Task: estimate the PBEsol on rescaled r2SCAN geometries result for hydrogen diffusing interstitially in titanium monosilicide (space group Pnma) (remark: not checked against measurements).
Answer: activation energy for migration along [010] neglecting zero-point energy 0.68 eV and Em along [010] (incl. r2SCAN ZPE) 0.70 eV